compound	case	method	remark	result
bare NiAl(110)	ordered monolayer of the alkyne C10H18 (R-C≡CH → RCC* + ½ H2, R = octyl), 3.46 molecules per nm², 2 per cell	rev-vdW-DF2	this kind of calculation missed its lab check; such changes were mostly too negative	Φ_coated − Φ_uncoated -1.39 eV
uncovered (110) surface of SnO2 with the rutile structure	ordered monolayer of the alcohol C18H38O (R-OH → RO* + H*, R = octadecyl, H* on a surface anion), 4.66 molecules per nm², 2 per cell	rev-vdW-DF2	this kind of calculation missed its lab check; sensitive to the slab's thickness; such changes were mostly too negative; protons moved, so the layer isn't quite the equation's product	ΔΦ (vacuum level shift, no band bending) -2.17 eV
bare tetragonal SrTiO3(001), TiO2-ended	ordered monolayer of the phosphonic acid C4H11O3P (R-PO(OH)2 → RPO3H* + H*, R = butyl, H* on a surface anion), 3.3 molecules per nm², 1 per cell	r²SCAN+rVV10 on rev-vdW-DF2 geometries	this kind of calculation missed its lab check; such changes were mostly too negative	ΔΦ (vacuum level shift, no band bending) -0.82 eV
bare wurtzite ZnO(10-10)	ordered monolayer of the phosphonic acid C12H11O3P (R-PO(OH)2 → RPO3H* + H*, R = biphenyl-4-yl, H* on a surface anion), 2.98 molecules per nm², 1 per cell	r²SCAN+rVV10 on rev-vdW-DF2 geometries	this kind of calculation missed its lab check; such changes were mostly too negative	ΔΦ (vacuum level shift, no band bending) -0.47 eV
Co(0001) (clean surface)	ordered monolayer of the carboxylic acid C11H5F17O2 (R-COOH → RCOO* + ½ H2, R = 1H,1H,2H,2H-perfluorodecyl), 2.72 molecules per nm², 1 per cell	optB88-vdW on rev-vdW-DF2 geometries	this kind of calculation missed its lab check; such changes were mostly too negative; noisy by about 0.05 eV	Φ_coated − Φ_uncoated 0.32 eV
adsorbate-free TiC(100)	ordered monolayer of the phosphonic acid C6H7O3P (R-PO(OH)2 → RPO3H* + ½ H2, R = phenyl), 3.57 molecules per nm², 1 per cell	r²SCAN+rVV10 on rev-vdW-DF2 geometries	this kind of calculation missed its lab check; such changes were mostly too negative	Φ_coated − Φ_uncoated -0.43 eV
Au(111) (clean surface)	ordered monolayer of the alcohol C12H26O (R-OH → RO* + ½ H2, R = dodecyl), 3.92 molecules per nm², 2 per cell	r²SCAN+rVV10 on rev-vdW-DF2 geometries	this kind of calculation missed its lab check; such changes were mostly too negative; without the herringbone reconstruction	Φ_coated − Φ_uncoated -0.63 eV
bare WC(0001), ending in W	ordered monolayer of the carboxylic acid C13H26O2 (R-COOH → RCOO* + ½ H2, R = dodecyl), 5.47 molecules per nm², 2 per cell	rev-vdW-DF2	this kind of calculation missed its lab check; such changes were mostly too negative; a carboxylate has bent over, and binds through its carbon too	Φ_coated − Φ_uncoated -1.25 eV
adsorbate-free ZrN(100)	ordered monolayer of the carboxylic acid C5H10O2 (R-COOH → RCOO* + ½ H2, R = butyl), 3.18 molecules per nm², 1 per cell	rev-vdW-DF2	this kind of calculation missed its lab check; such changes were mostly too negative	Φ_coated − Φ_uncoated 0.08 eV
Ir(111) (clean surface)	ordered monolayer of the phosphonic acid C12H11O3P (R-PO(OH)2 → RPO3H* + ½ H2, R = biphenyl-4-yl), 3.93 molecules per nm², 2 per cell	optB88-vdW on rev-vdW-DF2 geometries	this kind of calculation missed its lab check; such changes were mostly too negative; noisy by about 0.05 eV	Φ_coated − Φ_uncoated -2.10 eV
bare Ta(110)	ordered monolayer of the alcohol C8H18O (R-OH → RO* + ½ H2, R = octyl), 3.72 molecules per nm², 2 per cell	BEEF-vdW on rev-vdW-DF2 geometries	this kind of calculation missed its lab check; such changes were mostly too negative	Φ_coated − Φ_uncoated -1.99 eV
adsorbate-free AlN(10-10)	ordered monolayer of the carboxylic acid C13H10O2 (R-COOH → RCOO* + H*, R = biphenyl-4-yl, H* on a surface anion), 3.24 molecules per nm², 1 per cell	BEEF-vdW on rev-vdW-DF2 geometries	this kind of calculation missed its lab check; such changes were mostly too negative	ΔΦ (vacuum level shift, no band bending) -1.75 eV
bare rutile GeO2(110)	ordered monolayer of the thiol C10H5F17S (R-SH → RS* + H*, R = 1H,1H,2H,2H-perfluorodecyl, H* on a surface anion), 2.24 molecules per nm², 2 per cell	optB88-vdW on rev-vdW-DF2 geometries	this kind of calculation missed its lab check; sensitive to the slab's thickness; such changes were mostly too negative	ΔΦ (vacuum level shift, no band bending) -0.80 eV
pristine (-111) facet of monoclinic-phase HfO2	ordered monolayer of the phosphonic acid C6H2F5O3P (R-PO(OH)2 → RPO3H* + H*, R = pentafluorophenyl, H* on a surface anion), 3.44 molecules per nm², 3 per cell	r²SCAN+rVV10 on rev-vdW-DF2 geometries	this kind of calculation missed its lab check; such changes were mostly too negative	ΔΦ (vacuum level shift, no band bending) -0.01 eV
hydroxylated α-Al2O3(0001) slab with 15.3 bridging OH per nm² of surface	ordered monolayer of the silanetriol C11H24O3Si (O-H* + R-Si(OH)3 → O-Si(OH)2R* + H2O, R = undec-10-enyl), 3.41 molecules per nm², 2 per cell	r²SCAN+rVV10 on rev-vdW-DF2 geometries	this kind of calculation missed its lab check; such changes were mostly too negative; the silanes aren't cross-linked	ΔΦ (vacuum level shift, no band bending) 1.92 eV
adsorbate-free GaN(10-10)	ordered monolayer of the carboxylic acid C11H5F17O2 (R-COOH → RCOO* + H*, R = 1H,1H,2H,2H-perfluorodecyl, H* on a surface anion), 2.03 molecules per nm², 1 per cell	optB88-vdW on rev-vdW-DF2 geometries	this kind of calculation missed its lab check; such changes were mostly too negative	ΔΦ (vacuum level shift, no band bending) -0.41 eV
unpassivated (0001) face of hexagonal La2O3	ordered monolayer of the thiol C18H38S (R-SH → RS* + H*, R = octadecyl, H* on a surface anion), 2.99 molecules per nm², 2 per cell	BEEF-vdW on rev-vdW-DF2 geometries	this kind of calculation missed its lab check; such changes were mostly too negative; includes a rearrangement of the surface	ΔΦ (vacuum level shift, no band bending) -0.17 eV
Ti(0001) (clean surface)	ordered monolayer of the amine C4H11N (R-NH2 → RNH2*, R = butyl), 5.39 molecules per nm², 2 per cell	rev-vdW-DF2	this kind of calculation missed its lab check; r2SCAN+rVV10's magnetism here may be an artefact; such changes were mostly too negative; without spin, though the layer may be magnetic; its size may be too small, as electrons may leak into the layer	Φ_coated − Φ_uncoated -2.87 eV
adsorbate-free RuAl(110)	ordered monolayer of the carboxylic acid C3H6O2 (R-COOH → RCOO* + ½ H2, R = ethyl), 5.32 molecules per nm², 2 per cell	rev-vdW-DF2	this kind of calculation missed its lab check; r2SCAN+rVV10's magnetism here may be an artefact; such changes were mostly too negative	Φ_coated − Φ_uncoated -1.49 eV
Rh(111) (clean surface)	ordered monolayer of the alcohol C12H26O (R-OH → RO* + ½ H2, R = dodecyl), 5.36 molecules per nm², 1 per cell	rev-vdW-DF2	this kind of calculation missed its lab check; such changes were mostly too negative	Φ_coated − Φ_uncoated -1.67 eV
Mo(110) (clean surface)	ordered monolayer of the phosphonic acid C6H2F5O3P (R-PO(OH)2 → RPO3H* + ½ H2, R = pentafluorophenyl), 3.58 molecules per nm², 2 per cell	rev-vdW-DF2	this kind of calculation missed its lab check; such changes were mostly too negative	Φ_coated − Φ_uncoated -0.80 eV
bare Pt(111)	ordered monolayer of the phosphonic acid C11H25O3P (R-PO(OH)2 → RPO3H* + ½ H2, R = undecyl), 3.75 molecules per nm², 1 per cell	BEEF-vdW on rev-vdW-DF2 geometries	this kind of calculation missed its lab check; such changes were mostly too negative	Φ_coated − Φ_uncoated -1.53 eV
adsorbate-free MgO(100)	ordered monolayer of the alcohol C10H5F17O (R-OH → RO* + H*, R = 1H,1H,2H,2H-perfluorodecyl, H* on a surface anion), 3.25 molecules per nm², 2 per cell	rev-vdW-DF2	this kind of calculation missed its lab check; such changes were mostly too negative; protons moved, so the layer isn't quite the equation's product	ΔΦ (vacuum level shift, no band bending) 0.97 eV
adsorbate-free TiN(100)	ordered monolayer of the alcohol C18H38O (R-OH → RO* + ½ H2, R = octadecyl), 3.74 molecules per nm², 1 per cell	optB88-vdW on rev-vdW-DF2 geometries	this kind of calculation missed its lab check; such changes were mostly too negative; noisy by about 0.05 eV	Φ_coated − Φ_uncoated 0.02 eV